TaPtS5 (Cmcm), electrons
functional: r²SCAN+SOC
remark: The undoped crystal's own electrons and holes change the coefficient by 10 μV/K or more up to 10²⁰ per cm³ at 300 K, up to 10²⁰ at 600 K and up to 10²¹ at 900 K, and the second set's often at heavier doping and lower temperature too. Those values, of which some even have their sign reversed, hang on the overlap, and on giving electrons and holes the same relaxation time. r2SCAN can close a real gap. HSE06 gives these bands no gap
maximum S²σ/τ at 600 K: 0.43 ×10¹⁰ W/(m K² s)